Computed values

Calculations on EtSH adsorbed on AlN(0001), with OH on three in four of the top Al atoms and H2O on the rest (coverage 1.00 per nm², intact) with r2SCAN+rVV10 (remark: the slab has an unscreened polarization field; the surface is metastable, as it has a lower form) yield a net Bader charge on the adsorbate of 0.02 e and a vacuum level shift on adsorption of 0.10 eV.